Computed values

Sn(NMe2)4 adsorbed on bare bixbyite Y2O3(111), coverage 0.52 per nm², intact by r2SCAN+rVV10 → surface distortion energy 0.79 eV, deformation energy of the adsorbate 1.99 eV, interaction energy of the strained adsorbate and surface in the distortion/interaction analysis -5.65 eV, adsorption energy contribution from nonlocal vdW correlation -0.95 eV
Si2H6 adsorbed on bare wurtzite ZnO(10-10), coverage 0.75 per nm², intact by r2SCAN+rVV10 (remark: at best metastable, as a reacted form is lower in r2SCAN+rVV10) → surface distortion energy 0.11 eV, deformation energy of the adsorbate 0.09 eV, interaction energy of the strained adsorbate and surface in the distortion/interaction analysis -1.04 eV, adsorption energy contribution from nonlocal vdW correlation -0.31 eV